Simulation summary

tetragonal Y2RhSi2(1 0 0) in P4/mbm, d_slab = 13.0 Å
functional: DFT (r2SCAN)
mean distance to the nearest neighbour: 2.668 Å
distance between the film's outermost nuclei: 12.13 Å
shortest distance between two atoms: 2.471 Å